With DFT-r2SCAN, we obtain for erbium trialuminide (ErAl3) in #166 a states at the Fermi level per eV per atom of its element (Er 5d) of 0.40 and a states at the Fermi level per eV per atom of its element (Al 3p) of 0.18. Calculations on Sc4MnPt5 in #123 with DFT-r2SCAN yield a mean Bader charge (Sc) of 1.68 e, a mean Bader charge (Mn) of 0.97 e and a mean Bader charge (Pt) of -1.54 e.